* L12 PtPd3 (Pm-3m): rSCAN cell volume per atom 15.0 Å^3/atom
* hexagonal Sb2Te (P-3m1), -1.6% uniaxial strain along [1-100]: vdW-DF cell volume per atom 37.0 Å^3/atom
* BiLi2RbCl6 (R-3): DFT (PBEsol) cell volume per atom 29.3 Å^3/atom
* In3AlSb3As (Pmm2): HSE06 hybrid DFT cell volume per atom 31.7 Å^3/atom